DFT results

According to PBEsol, BeZnSe2 (space group P3m1) has a lowest optical phonon at the zone centre (negative if imaginary) of 69.05 cm⁻¹, a mean lattice thermal conductivity at 300 K of 22.99 W/(m K), a lattice thermal conductivity across the c axis at 300 K of 25.08 W/(m K), a lattice thermal conductivity along the c axis at 300 K of 18.82 W/(m K) and a mean lattice thermal conductivity at 300 K with a single isotope of each element of 25.58 W/(m K). At the r2SCAN level, Al4As2PSb (space group #115) (remark: doubtful) shows a lowest optical phonon at the zone centre (negative if imaginary) of 72.40 cm⁻¹. At the SOGGA level, NiY2Zn (space group #225) shows a lowest optical phonon at the zone centre (negative if imaginary) of 65.20 cm⁻¹. At the LDA level, chalcopyrite CuAlSe2 (space group I-42d) (+2.25% uniaxial strain along [110]) shows a lowest optical phonon at the zone centre (negative if imaginary) of 63.69 cm⁻¹. At the PBEsol level, GeSi5TaTi2 (space group #5) shows a lowest optical phonon at the zone centre (negative if imaginary) of 114.9 cm⁻¹, an electron-phonon coupling constant λ of 0.228 and an electrons' mean free path at 300 K of 14.88 nm. At the optB88-vdW level, HfS6Zr2 (space group #148) shows a lowest optical phonon at the zone centre (negative if imaginary) of 55.98 cm⁻¹. At the SevenNet-0 (machine-learned potential) level, Naples yellow (space group #12) shows a lowest optical phonon at the zone centre (negative if imaginary) of 54.73 cm⁻¹. At the r2SCAN level, Hg2SeTe3Zn2 (space group #156) ((10-10) in-plane biaxial strain of -0.8%) shows a lowest optical phonon at the zone centre (negative if imaginary) of 18.17 cm⁻¹. At the vdW-DF3-opt2 level, ordered Sr0.5Ca0.5F (space group #166) shows a lowest optical phonon at the zone centre (negative if imaginary) of 113.3 cm⁻¹. According to MACE-MPA-0+D3(BJ) (machine-learned potential), HfPt3S8 (space group #164) ((0001) in-plane biaxial strain of -1.5%) has a lowest optical phonon at the zone centre (negative if imaginary) of 20.00 cm⁻¹. According to r2SCAN, BaMg2Sb2 (space group #139) has a lowest optical phonon at the zone centre (negative if imaginary) of 49.14 cm⁻¹, a mean lattice thermal conductivity at 300 K of 1.844 W/(m K), a lattice thermal conductivity across the c axis at 300 K of 2.192 W/(m K), a lattice thermal conductivity along the c axis at 300 K of 1.147 W/(m K) and a mean lattice thermal conductivity at 300 K with a single isotope of each element of 1.948 W/(m K). According to PBEsol, InFeB2O6 (space group R-3) (+1% uniaxial strain along [11-20]) (remark: not the ground state) has a lowest optical phonon at the zone centre (negative if imaginary) of 169.6 cm⁻¹. At the CHGNet 0.3.0 (machine-learned potential) level, CoNiO2 (space group #166) shows a lowest optical phonon at the zone centre (negative if imaginary) of 67.83 cm⁻¹. According to r²SCAN+D3(BJ), Nb2ReS8Zr (space group #156) has a lowest optical phonon at the zone centre (negative if imaginary) of 16.77 cm⁻¹. According to PBEsol, BaFNiP (space group #129) ((001) in-plane biaxial strain of +1.6%) has a lowest optical phonon at the zone centre (negative if imaginary) of -57.85 cm⁻¹. At the r2SCAN level, Fe3Ni2 (space group #71) (remark: doubtful: it relaxed to a cell whose proportions differ from the given one's by over 8%) shows a lowest optical phonon at the zone centre (negative if imaginary) of 126.5 cm⁻¹.